Calculations on TaNbB2 [P-6m2] with PET-MAD-S 1.6 (machine-learned potential) yield a bulk modulus K of 174 GPa.